Calculated properties

[r2SCAN] Sr3(PO4)2 in P21/c: mean Sr Bader volume = 18.5 Å^3, mean P Bader volume = 2.9 Å^3, mean O Bader volume = 19.0 Å^3
[r²SCAN+rVV10] Rb3Ba2NpTe6 in C2/m: mean Rb Bader volume = 31.1 Å^3, mean Ba Bader volume = 29.7 Å^3, mean Np Bader volume = 22.5 Å^3, mean Te Bader volume = 55.6 Å^3
[r2SCAN] CoPtSi4 in P4/mmm: mean Co Bader volume = 13.2 Å^3, mean Pt Bader volume = 23.0 Å^3, mean Si Bader volume = 12.1 Å^3
[r2SCAN] Cu10Fe2Sb4S13 in I-42m: mean Cu Bader volume = 13.8 Å^3, mean Fe Bader volume = 14.1 Å^3, mean Sb Bader volume = 23.6 Å^3, mean S Bader volume = 22.5 Å^3
[r2SCAN] SrCa3Cu in P21/m: mean Sr Bader volume = 40.8 Å^3, mean Ca Bader volume = 33.7 Å^3, mean Cu Bader volume = 40.2 Å^3
[r²SCAN+rVV10] Tl3YSe3 in P21/m: mean Tl Bader volume = 35.1 Å^3, mean Y Bader volume = 15.2 Å^3, mean Se Bader volume = 32.5 Å^3
[r²SCAN+rVV10] Sr2SnSe4 in Ama2: mean Sr Bader volume = 20.2 Å^3, mean Sn Bader volume = 19.8 Å^3, mean Se Bader volume = 37.4 Å^3
[r²SCAN+rVV10] SnF2 in P-3m1: mean Sn Bader volume = 22.1 Å^3, mean F Bader volume = 15.2 Å^3
[r2SCAN] YPtAu2 in Cmcm: mean Y Bader volume = 14.8 Å^3, mean Pt Bader volume = 20.5 Å^3, mean Au Bader volume = 22.4 Å^3
[r²SCAN+U] Na2TlPuCl8 in P2/m: mean Na Bader volume = 9.4 Å^3, mean Tl Bader volume = 18.2 Å^3, mean Pu Bader volume = 20.9 Å^3, mean Cl Bader volume = 34.2 Å^3
[r²SCAN+rVV10] C12H14N4O6Zn in P-1: mean Zn Bader volume = 9.1 Å^3, mean C Bader volume = 8.3 Å^3, mean O Bader volume = 16.3 Å^3, mean N Bader volume = 14.4 Å^3, mean H Bader volume = 5.0 Å^3
[r2SCAN] europium chlorapatite (Eu5(PO4)3Cl): mean Eu Bader volume = 18.2 Å^3, mean P Bader volume = 2.8 Å^3, mean O Bader volume = 14.7 Å^3, mean Cl Bader volume = 25.5 Å^3